According to r²SCAN, Sr3InRuO6 (space group R-3c) has a mean atomic volume of 14.1 A^3/atom.
According to r²SCAN, a (0 0 1)-oriented CoMo surface (space group P2₁/m, No. 11) has a specific surface energy of 2.48 J m-2.
According to r²SCAN, C₄La₂NiPt₂Sc (space group Cmcm, No. 63) has a density of 8.63 g/cm³, an energy relative to competing phases of 240 meV/atom, a cohesive energy of 6.26 eV per atom and a D(EF) of 0.28 per eV per atom.
At the r²SCAN+U+rVV10 level, O₂₈Pb₉Ti₅ (space group P-1, No. 2) shows a theoretical VBM–CBM gap of 1.42 eV.
According to r²SCAN, TaFe3Co8Ga4 (space group P4/mmm) has a B0 of 195 GPa.
According to r²SCAN, Be₂Ni (space group P4/mmm, No. 123) has a B0 of 169 GPa.
At the r²SCAN+U level, CuNiHfO4 (space group P2/c) shows a mean atomic volume of 10.8 A^3/atom.
According to r²SCAN, Al₂CuFe₂ (space group I4/mmm, No. 139) has a net magnetization of 0.95 μ_B/atom.
According to PBEsol, Co₃Nb₅ (space group Im-3m, No. 229) has a largest site-resolved magnetic moment of 1.20 μB, a volume magnetization μ0M of 0.38 T, a magnitude of the spin polarisation of the Fermi-level density of states of 31 % and a ferromagnetic stabilization energy relative to the lowest competing magnetic order of 15 meV per magnetic atom.
At the r²SCAN level, Au₂IrO₅Pt₂ (space group P4/mbm, No. 127) shows a mean atomic volume of 13.7 A^3/atom.
At the r²SCAN level, BaFSc (space group C2/c, No. 15) shows a density of 3.71 g/cm³, an energy relative to competing phases of 52 meV/atom, a cohesive energy of 4.35 eV per atom and a D(EF) of 0.35 per eV per atom.
At the r²SCAN level, Fe2PdAl3 (space group C2/m) shows a mean atomic volume of 13.2 A^3/atom.